Simulation summary

Measurements on MnO2 (pyrolusite, P42/mnm) find a formation enthalpy of -520.3 kJ/mol (298 K). Within r2SCAN+U, CdI2-type MnO2 is found to have a formation enthalpy of -1.78 eV per atom. Within r2SCANh, KInO2 (R-3m) is found to have a formation enthalpy of -1.81 eV per atom. Within r²SCAN, Mg9Zn8Mn8O25 (I4/mmm, #139) is found to have a formation enthalpy of -2.15 eV per atom. Within r²SCAN, CoIrSi (Pnma, #62) is found to have a formation enthalpy of -0.43 eV per atom. RbInW2O8 (P2/c, #13) was studied in r2SCAN+rVV10, where its formation enthalpy equals -2.29 eV per atom. Within r2SCAN+rVV10, RbAgHfTe3 (Cmcm, #63) is found to have a formation enthalpy of -0.87 eV per atom. Sr10Ce2Cu3O6N6 (C2/m, #12) was studied in r²SCAN, where its formation enthalpy equals -1.81 eV per atom. Ta8Hg2Zn2C7 (P-3m1, #164) was studied in r²SCAN, where its formation enthalpy equals -0.52 eV per atom. Within r2SCANh, Lu15UW7SbO48 (P1, #1) is found to have a formation enthalpy of -3.22 eV per atom. Within r²SCAN, RbHf6N7 (P3m1, #156) is found to have a formation enthalpy of -1.74 eV per atom. BaMgSiO4 (P63) was studied in r²SCAN, where its formation enthalpy equals -3.16 eV per atom. Within r²SCAN, CrTi2O6 (Pmma, #51) is found to have a formation enthalpy of -2.92 eV per atom.